{"formula": "LaRu₂GeSi", "sg": "I4mm", "xc": "r2SCAN", "phonon-limited resistivity at 300 K along the best direction in r2SCAN [μΩ cm]": 10.79, "ratio of the highest to the lowest resistivity by direction in r2SCAN": 2.55, "phonon-limited resistivity at 77 K by Ziman's formula in r2SCAN [μΩ cm]": 2.83, "rise of the phonon-limited resistivity with temperature at 300 K in r2SCAN [% per K]": 0.37, "Drude lifetime of the electrons at 300 K [fs]": 16.2, "plasma energy in r2SCAN [eV]": 4.08}
{"formula": "fluorite-type copper dialuminide", "xc": "r2SCAN", "phonon-limited resistivity at 300 K along the best direction in r2SCAN [μΩ cm]": 4.02, "ratio of the highest to the lowest resistivity by direction in r2SCAN": 1, "phonon-limited resistivity at 77 K by Ziman's formula in r2SCAN [μΩ cm]": 0.36, "rise of the phonon-limited resistivity with temperature at 300 K in r2SCAN [% per K]": 0.405, "Drude lifetime of the electrons at 300 K in r2SCAN [fs]": 18.2, "plasma energy in r2SCAN [eV]": 8.17}